Calculated properties

1. NiAs-type PtSb(10-10) slab (P6_3/mmc), 7.3 Å thick: vdW-DF-C09 calculated E_gap 0.00 eV [measured: bulk PtSb (B8_1, P63/mmc): band gap = 0 eV (a metal, no gap)]